Y4Zn2In5 [P2/m] | r²SCAN | imaginary part of the interband dielectric function at 3 eV: 15 | imaginary part of the interband dielectric function at 5 eV: 6.2
Ga2ScSr [P4/mmm] | r²SCAN | imaginary part of the interband dielectric function at 3 eV: 11 | imaginary part of the interband dielectric function at 5 eV: 6.0
Ga4CuPt2Ba [R-3m] | r²SCAN | imaginary part of the interband dielectric function at 3 eV: 8.3 | imaginary part of the interband dielectric function at 5 eV: 6.4
AlFe3 [R-3m] | r²SCAN | imaginary part of the interband dielectric function at 0.5 eV: 52 | imaginary part of the interband dielectric function at 0.75 eV: 49 | imaginary part of the interband dielectric function at 1 eV: 41 | imaginary part of the interband dielectric function at 1.25 eV: 33 | imaginary part of the interband dielectric function at 1.5 eV: 27 | imaginary part of the interband dielectric function at 2 eV: 20
Fe5NbTi2B2 [P4/mbm] | r²SCAN | imaginary part of the interband dielectric function at 0.5 eV: 23 | imaginary part of the interband dielectric function at 0.75 eV: 15 | imaginary part of the interband dielectric function at 1 eV: 18 | imaginary part of the interband dielectric function at 1.25 eV: 26 | imaginary part of the interband dielectric function at 1.5 eV: 30 | imaginary part of the interband dielectric function at 2 eV: 40
MoLa2N3 [Immm] | r²SCAN | imaginary part of the interband dielectric function at 0.5 eV: 5.3 | imaginary part of the interband dielectric function at 0.75 eV: 3.2 | imaginary part of the interband dielectric function at 1 eV: 2.5 | imaginary part of the interband dielectric function at 1.25 eV: 7.8 | imaginary part of the interband dielectric function at 1.5 eV: 17 | imaginary part of the interband dielectric function at 2 eV: 10
Ga4Ir2Sc [R-3m] | r²SCAN | imaginary part of the interband dielectric function at 3 eV: 12 | imaginary part of the interband dielectric function at 5 eV: 13
SnMg3La4 [R-3m] | r²SCAN | imaginary part of the interband dielectric function at 0.5 eV: 37 | imaginary part of the interband dielectric function at 0.75 eV: 32 | imaginary part of the interband dielectric function at 1 eV: 39 | imaginary part of the interband dielectric function at 1.25 eV: 32 | imaginary part of the interband dielectric function at 1.5 eV: 26 | imaginary part of the interband dielectric function at 2 eV: 18
InCo4Ti [F-43m] | r²SCAN | imaginary part of the interband dielectric function at 0.5 eV: 64 | imaginary part of the interband dielectric function at 0.75 eV: 47 | imaginary part of the interband dielectric function at 1 eV: 52 | imaginary part of the interband dielectric function at 1.25 eV: 52 | imaginary part of the interband dielectric function at 1.5 eV: 34 | imaginary part of the interband dielectric function at 2 eV: 26
ZnPtNiSc [F-43m] | r²SCAN | imaginary part of the interband dielectric function at 0.5 eV: 95 | imaginary part of the interband dielectric function at 0.75 eV: 26 | imaginary part of the interband dielectric function at 1 eV: 18 | imaginary part of the interband dielectric function at 1.25 eV: 18 | imaginary part of the interband dielectric function at 1.5 eV: 13 | imaginary part of the interband dielectric function at 2 eV: 13
Zn2PdZr2 [P4/mbm] | r²SCAN | imaginary part of the interband dielectric function at 3 eV: 13 | imaginary part of the interband dielectric function at 5 eV: 6.2
Au6Ca2Si [Fm-3m] | r²SCAN | imaginary part of the interband dielectric function at 0.5 eV: 66 | imaginary part of the interband dielectric function at 0.75 eV: 43 | imaginary part of the interband dielectric function at 1 eV: 38 | imaginary part of the interband dielectric function at 1.25 eV: 17 | imaginary part of the interband dielectric function at 1.5 eV: 12 | imaginary part of the interband dielectric function at 2 eV: 14
Zn4Mg3Sr2 [Cmce] | r²SCAN | imaginary part of the interband dielectric function at 0.5 eV: 108 | imaginary part of the interband dielectric function at 0.75 eV: 66 | imaginary part of the interband dielectric function at 1 eV: 46 | imaginary part of the interband dielectric function at 1.25 eV: 34 | imaginary part of the interband dielectric function at 1.5 eV: 24 | imaginary part of the interband dielectric function at 2 eV: 12
AlZnAu3 [Cmcm] | r²SCAN | imaginary part of the interband dielectric function at 3 eV: 8.1 | imaginary part of the interband dielectric function at 5 eV: 3.9
ordered Sr0.2Ca0.8Mg [P4/mmm] | r²SCAN | imaginary part of the interband dielectric function at 3 eV: 5.0 | imaginary part of the interband dielectric function at 5 eV: 1.8
Mg3InGa7 [Cmcm] | r²SCAN | imaginary part of the interband dielectric function at 0.5 eV: 145 | imaginary part of the interband dielectric function at 0.75 eV: 115 | imaginary part of the interband dielectric function at 1 eV: 88 | imaginary part of the interband dielectric function at 1.25 eV: 62 | imaginary part of the interband dielectric function at 1.5 eV: 50 | imaginary part of the interband dielectric function at 2 eV: 32
Mn5Si3-type Mo5Si3 | r²SCAN | imaginary part of the interband dielectric function at 0.5 eV: 119 | imaginary part of the interband dielectric function at 0.75 eV: 68 | imaginary part of the interband dielectric function at 1 eV: 42 | imaginary part of the interband dielectric function at 1.25 eV: 30 | imaginary part of the interband dielectric function at 1.5 eV: 21 | imaginary part of the interband dielectric function at 2 eV: 21
Sn2AgCuBa [I-4m2] | r²SCAN | imaginary part of the interband dielectric function at 3 eV: 10 | imaginary part of the interband dielectric function at 5 eV: 5.8
Sr2NiRh3As4 [P-4m2] | r²SCAN | imaginary part of the interband dielectric function at 0.5 eV: 59 | imaginary part of the interband dielectric function at 0.75 eV: 39 | imaginary part of the interband dielectric function at 1 eV: 32 | imaginary part of the interband dielectric function at 1.25 eV: 22 | imaginary part of the interband dielectric function at 1.5 eV: 15 | imaginary part of the interband dielectric function at 2 eV: 9.4
YLa5N5 [C2/m] | r²SCAN | imaginary part of the interband dielectric function at 0.5 eV: 9.6 | imaginary part of the interband dielectric function at 0.75 eV: 3.7 | imaginary part of the interband dielectric function at 1 eV: 2.0 | imaginary part of the interband dielectric function at 1.25 eV: 1.6 | imaginary part of the interband dielectric function at 1.5 eV: 1.4 | imaginary part of the interband dielectric function at 2 eV: 2.6
GaZn2Mg [P4/mmm] | r²SCAN | imaginary part of the interband dielectric function at 3 eV: 6.6 | imaginary part of the interband dielectric function at 5 eV: 1.9
Zn2RhBa [R3m] | r²SCAN | imaginary part of the interband dielectric function at 0.5 eV: 92 | imaginary part of the interband dielectric function at 0.75 eV: 46 | imaginary part of the interband dielectric function at 1 eV: 26 | imaginary part of the interband dielectric function at 1.25 eV: 15 | imaginary part of the interband dielectric function at 1.5 eV: 14 | imaginary part of the interband dielectric function at 2 eV: 15
AlZnLa [Pnma] | r²SCAN | imaginary part of the interband dielectric function at 0.5 eV: 44 | imaginary part of the interband dielectric function at 0.75 eV: 42 | imaginary part of the interband dielectric function at 1 eV: 40 | imaginary part of the interband dielectric function at 1.25 eV: 38 | imaginary part of the interband dielectric function at 1.5 eV: 30 | imaginary part of the interband dielectric function at 2 eV: 26
GaMo [P4/nmm] | r²SCAN | imaginary part of the interband dielectric function at 0.5 eV: 17 | imaginary part of the interband dielectric function at 0.75 eV: 17 | imaginary part of the interband dielectric function at 1 eV: 13 | imaginary part of the interband dielectric function at 1.25 eV: 12 | imaginary part of the interband dielectric function at 1.5 eV: 18 | imaginary part of the interband dielectric function at 2 eV: 22
SnInTe2 [R-3m] | r2SCAN+rVV10 | imaginary part of the interband dielectric function at 3 eV: 18 | imaginary part of the interband dielectric function at 5 eV: 3.4
IrCaN [P42/mmc] | r²SCAN | imaginary part of the interband dielectric function at 0.5 eV: 40 | imaginary part of the interband dielectric function at 0.75 eV: 19 | imaginary part of the interband dielectric function at 1 eV: 14 | imaginary part of the interband dielectric function at 1.25 eV: 13 | imaginary part of the interband dielectric function at 1.5 eV: 7.1 | imaginary part of the interband dielectric function at 2 eV: 4.7
Mg2Zn3Sn [P63/mmc] | r²SCAN | imaginary part of the interband dielectric function at 0.5 eV: 42 | imaginary part of the interband dielectric function at 0.75 eV: 48 | imaginary part of the interband dielectric function at 1 eV: 31 | imaginary part of the interband dielectric function at 1.25 eV: 36 | imaginary part of the interband dielectric function at 1.5 eV: 40 | imaginary part of the interband dielectric function at 2 eV: 33
La4NiZn [F-43m] | r²SCAN | imaginary part of the interband dielectric function at 0.5 eV: 98 | imaginary part of the interband dielectric function at 0.75 eV: 77 | imaginary part of the interband dielectric function at 1 eV: 64 | imaginary part of the interband dielectric function at 1.25 eV: 51 | imaginary part of the interband dielectric function at 1.5 eV: 37 | imaginary part of the interband dielectric function at 2 eV: 20
V3SiC [Pnma] | r²SCAN | imaginary part of the interband dielectric function at 3 eV: 13 | imaginary part of the interband dielectric function at 5 eV: 11
LaAgSn2 [P4/nmm] | r²SCAN | imaginary part of the interband dielectric function at 0.5 eV: 82 | imaginary part of the interband dielectric function at 0.75 eV: 62 | imaginary part of the interband dielectric function at 1 eV: 39 | imaginary part of the interband dielectric function at 1.25 eV: 24 | imaginary part of the interband dielectric function at 1.5 eV: 16 | imaginary part of the interband dielectric function at 2 eV: 12
RhMnNbTi [P4mm] | r²SCAN | imaginary part of the interband dielectric function at 3 eV: 19 | imaginary part of the interband dielectric function at 5 eV: 12
Sc3Pd4Sn4 [Immm] | r²SCAN | imaginary part of the interband dielectric function at 0.5 eV: 42 | imaginary part of the interband dielectric function at 0.75 eV: 24 | imaginary part of the interband dielectric function at 1 eV: 25 | imaginary part of the interband dielectric function at 1.25 eV: 26 | imaginary part of the interband dielectric function at 1.5 eV: 23 | imaginary part of the interband dielectric function at 2 eV: 21